{"formula": "parallel bilayer of MgBr2 on ZrSe2 with its upper layer shifted 5/6 of the cell's long diagonal from AbC CaB stacking", "case": "strain-matched to a common lattice, stacking letters run upward with anion sites capitalized, AbC AbC falls at 1/3", "xc": "r2SCAN+rVV10", "remark": "not checked against measurements", "energy relative to AbC AbC stacking [meV per unit cell]": 41.61, "interlayer spacing between the facing atomic planes [Å]": 3.594, "electrostatic potential step (vacuum above minus below) [mV]": 98.8}
{"formula": "0°-aligned MgCl₂-on-HfS₂ heterobilayer with AbC-BcA stacking order", "case": "stacking written from the bottom layer up, anion sites capitalized, lattice mismatch fully accommodated by strain", "xc": "DFT-LDA", "remark": "not checked against measurements", "energy relative to AbC AbC stacking [meV per unit cell]": 10.98, "interlayer spacing between the facing atomic planes [Å]": 3.015, "electrostatic potential step (vacuum above minus below) [mV]": 67.4, "interlayer shear mode of rigid layers [cm-1]": 14.5, "interlayer breathing mode of rigid layers [cm-1]": 37.9}
{"formula": "parallel bilayer of MgBr2 with its upper layer shifted 1/6 of the cell's long diagonal from AbC CaB stacking", "case": "sites lettered from the bottom, anions upper-case, AbC AbC at 1/3", "xc": "r2SCAN+rVV10", "remark": "not checked against measurements", "energy relative to AbC AbC stacking [meV per unit cell]": 32.63, "interlayer spacing between the facing atomic planes [Å]": 3.638}
{"formula": "ZrSSe (Se-Zr-S from the bottom) on HfSe₂ bilayer with the HfSe₂ layer on AbC and the ZrSSe layer on BcA sites", "case": "stacking written from the bottom layer up, anion sites capitalized, lattice mismatch fully accommodated by strain", "xc": "r2SCAN+rVV10", "remark": "not checked against measurements", "energy relative to AbC AbC stacking [meV per unit cell]": 24.61, "interlayer spacing between the facing atomic planes [Å]": 3.259, "electrostatic potential step (vacuum above minus below) [mV]": 54.4, "interlayer shear mode of rigid layers [cm-1]": 10.6, "interlayer breathing mode of rigid layers [cm-1]": 29.6, "electron transfer from the lower layer to the upper [×10¹² cm⁻²]": 0.62}
{"formula": "a bilayer of HfSSe (S-Hf-Se from the bottom) on ZrS2 midway between AbC AbC and AbC BcA stacking", "case": "sites lettered from the bottom, anions in capitals, strained to a common lattice", "xc": "r2SCAN+rVV10", "remark": "not checked against measurements", "energy relative to AbC AbC stacking [meV per unit cell]": 23.20, "interlayer spacing between the facing atomic planes [Å]": 3.160, "electrostatic potential step (vacuum above minus below) [mV]": -27.0}
{"formula": "ZrSSe monolayer (S-Zr-Se from the bottom) on SnS₂, the upper layer displaced by 1/6 of the long diagonal of the cell relative to AbC CaB stacking", "case": "strain-matched to a common lattice, stacking letters run upward with anion sites capitalized, AbC AbC falls at 1/3", "xc": "r2SCAN+rVV10", "remark": "not checked against measurements", "energy relative to AbC AbC stacking [meV per unit cell]": 48.92, "interlayer spacing between the facing atomic planes [Å]": 3.382, "electrostatic potential step (vacuum above minus below) [mV]": -106.6}
{"formula": "parallel bilayer of CdI2-type PbBr2 with its upper layer shifted 1/6 of the cell's long diagonal from AbC CaB stacking", "case": "sites lettered from the bottom, anions upper-case, AbC AbC at 1/3", "xc": "r2SCAN+rVV10", "remark": "not checked against measurements", "energy relative to AbC AbC stacking [meV per unit cell]": 52.10, "interlayer spacing between the facing atomic planes [Å]": 3.538}
{"formula": "parallel bilayer MgCl₂/PtS₂ with MgCl₂ uppermost, stacked AbC CaB", "case": "stacking written from the bottom layer up, anion sites capitalized, lattice mismatch fully accommodated by strain", "xc": "rev-vdW-DF2", "remark": "not checked against measurements", "energy relative to AbC AbC stacking [meV per unit cell]": 56.62, "interlayer spacing between the facing atomic planes [Å]": 3.651, "electrostatic potential step (vacuum above minus below) [mV]": 87.1}
{"formula": "a parallel bilayer of MgBr2 on HfSe2 in AbC BcA stacking", "case": "sites lettered from the bottom, anions in capitals, strained to a common lattice", "xc": "rev-vdW-DF2", "remark": "not checked against measurements; sensitive to the choice of valence shells", "energy relative to AbC AbC stacking [meV per unit cell]": 10.97, "interlayer spacing between the facing atomic planes [Å]": 3.259}
{"formula": "SnSSe (S-Sn-Se from the bottom) on ZrSe₂ bilayer with the ZrSe₂ layer on AbC and the SnSSe layer on BcA sites", "case": "stacking written from the bottom layer up, anion sites capitalized, lattice mismatch fully accommodated by strain", "xc": "optB86b-vdW", "remark": "not checked against measurements; rough, as the gap is nearly or fully closed; sensitive to the choice of valence shells", "energy relative to AbC AbC stacking [meV per unit cell]": 27.06, "interlayer spacing between the facing atomic planes [Å]": 3.047}
{"formula": "ZrSSe monolayer (S-Zr-Se from the bottom) on ZrS₂, the upper layer displaced by 7/12 of the long diagonal of the cell relative to AbC CaB stacking", "case": "strain-matched to a common lattice, stacking letters run upward with anion sites capitalized, AbC AbC falls at 1/3", "xc": "r2SCAN+rVV10", "remark": "not checked against measurements", "energy relative to AbC AbC stacking [meV per unit cell]": 24.91, "interlayer spacing between the facing atomic planes [Å]": 3.160, "electrostatic potential step (vacuum above minus below) [mV]": -52.7}
{"formula": "parallel bilayer of CdI2-type ZnBr2 on HfSe2 midway between AbC AbC and AbC BcA stacking", "case": "stacking written from the bottom layer up, anion sites capitalized, lattice mismatch fully accommodated by strain", "xc": "optB86b-vdW", "remark": "not checked against measurements; sensitive to the choice of valence shells", "energy relative to AbC AbC stacking [meV per unit cell]": 18.12, "interlayer spacing between the facing atomic planes [Å]": 3.281}
{"formula": "bilayer of BiTeBr (Br-Bi-Te from the bottom) on BiTeBr (Te-Bi-Br from the bottom) in AbC CaB stacking", "case": "bottom-up stacking notation, uppercase anions", "xc": "HSE06-D3(BJ) on r2SCAN+rVV10 geometries", "remark": "not checked against measurements; sensitive to the layer spacing, which this method didn't relax", "energy relative to AbC AbC stacking [meV per unit cell]": 112.74}
{"formula": "parallel bilayer of MgI2 midway between AbC AbC and AbC BcA stacking", "case": "bottom-up stacking notation, uppercase anions", "xc": "rev-vdW-DF2", "remark": "not checked against measurements; sensitive to the choice of valence shells", "energy relative to AbC AbC stacking [meV per unit cell]": 16.69, "interlayer spacing between the facing atomic planes [Å]": 3.635}
{"formula": "ZrSe₂-supported ZrSSe layer (S-Zr-Se upward) in AbC CaB registry", "case": "stacking written from the bottom layer up, anion sites capitalized, lattice mismatch fully accommodated by strain", "xc": "optB86b-vdW", "remark": "not checked against measurements; sensitive to the choice of valence shells", "energy relative to AbC AbC stacking [meV per unit cell]": 82.29, "interlayer spacing between the facing atomic planes [Å]": 3.514}
{"formula": "SnS₂-supported SnSSe layer (S-Sn-Se bottom to top) in the registry halfway between AbC AbC and AbC BcA", "case": "stacking written from the bottom layer up, anion sites capitalized, lattice mismatch fully accommodated by strain", "xc": "r2SCAN+rVV10", "remark": "not checked against measurements", "energy relative to AbC AbC stacking [meV per unit cell]": 21.16, "interlayer spacing between the facing atomic planes [Å]": 3.197, "electrostatic potential step (vacuum above minus below) [mV]": 302.0}
{"formula": "PtSSe (S-Pt-Se from the bottom) on HfS₂ bilayer with the HfS₂ layer on AbC and the PtSSe layer on BcA sites", "case": "stacking written from the bottom layer up, anion sites capitalized, lattice mismatch fully accommodated by strain", "xc": "HSE06-D3(BJ) on r2SCAN+rVV10 geometries", "remark": "not checked against measurements; sensitive to the layer spacing, which this method didn't relax", "energy relative to AbC AbC stacking [meV per unit cell]": 36.88}
{"formula": "van der Waals homobilayer of MgCl₂ (twist angle θ = 0°, AbC BcA stacking)", "case": "bottom-up stacking notation, uppercase anions", "xc": "HSE06-D3(BJ) on r2SCAN+rVV10 geometries", "remark": "not checked against measurements; sensitive to the layer spacing, which this method didn't relax", "energy relative to AbC AbC stacking [meV per unit cell]": 0.87}